At the r2SCAN+rVV10 level, a surface Mo atom (bonded to 10 Mo, and to N of the adsorbate; level with the adsorbate-free surface's top heavy atom) beside reacted trisilylamine (split into H7NSi3 (on Mo) and 2 × H (on Mo)) on bare Mo(110) (coverage 0.89 per nm²) (remark: other products may be lower) shows a shortest bond length Mo-Mo of 2.63 Å, a longest bond length Mo-Mo of 3.13 Å and a bond length Mo-N (to the adsorbate) of 2.29 Å.